{"formula": "RbCaVI₂Cl₄", "sg": "C2", "case": "antiferromagnetic order between adjacent (010) planes", "xc": "HSE06", "largest local spin magnetic moment μ_spin [μ_B]": 1.906}
{"formula": "Zn₇CuO₈ (zinc copper oxide)", "sg": "P4/mmm", "case": "biaxially strained by +2% in the (110) plane, cell otherwise fixed", "xc": "HSE06", "net magnetization [μB/atom]": 0.1}
{"formula": "Cs₂BaCdAs₂ (cesium barium cadmium arsenide)", "sg": "C2", "xc": "MS1", "remark": "doubtful: it includes the strain energy of another functional's geometry", "total-energy difference E − E(ordered P4̄m2) [meV per atom]": -2.250}
{"formula": "SrAuAl₂Ge (strontium gold aluminum germanide)", "sg": "I4mm", "case": "lattice fixed to that of SrAuIn₂Ge", "xc": "r²SCAN", "mean NN distance [Å]": 2.829, "mean distance between the aluminum site and the 8 closest atoms [Å]": 2.972}
{"formula": "MgSn₂O₃ (magnesium tin oxide)", "sg": "P4mm", "xc": "rev-vdW-DF2", "direction-averaged hole mass mh (harmonic mean) [m_e]": 0.904}
{"formula": "intermetallic Sr₂Au₃Ag₄", "sg": "Fmmm", "case": "under uniaxial strain of -1.5% in the [001] direction", "xc": "HSE06", "DOS near EF (about ±0.2 eV) [states/eV per atom]": 0.298, "energy difference ΔE with respect to the unstrained lattice [meV per atom]": 1.050, "σ_uniaxial (tensile > 0) [GPa]": -1.172}
{"formula": "NaLi2LaP2", "sg": "P-3m1", "xc": "PBEsol", "average volume per atom [A^3/atom]": 19}
{"formula": "LaYTa2O8", "sg": "P2", "case": "+2.4% shear strain between [010] and [001]", "xc": "r²SCAN", "energy difference ΔE with respect to the unstrained lattice [meV per atom]": 1.535, "shear component of the stress tensor [GPa]": 1.553}